Task: estimate the r²SCAN result for KPd6Se2 (space group P4/mmm).
Answer: formation energy per atom -0.36 eV/atom

Task: estimate the r²SCAN result for Ga$_3$Zr (space group Pm$\bar{3}$m, No. 221).
Answer: formation energy per atom -0.48 eV/atom

Task: estimate the r2SCAN+U result for V$_4$CaO$_{10}$ (space group Pmm2, No. 25).
Answer: formation energy per atom -2.56 eV/atom

Task: estimate the r²SCAN result for half-Heusler SnNiHf (space group F$\bar{4}$3m, No. 216).
Answer: formation energy per atom -0.68 eV/atom

Task: estimate the r²SCAN result for Al$_5$Pd$_2$Ac (space group Immm, No. 71).
Answer: formation energy per atom -0.73 eV/atom

Task: estimate the r2SCAN+rVV10 result for Ga$_3$AsTeSe$_2$ (space group Cm, No. 8).
Answer: formation energy per atom -0.51 eV/atom

Q: What does r²SCAN give for CdBeS2 (space group Pna21)?
A: The formation energy per atom is -0.98 eV/atom.

Q: What does r²SCAN give for Cu$_2$Y$_5$ (space group C2/c, No. 15)?
A: The formation energy per atom is -0.12 eV/atom.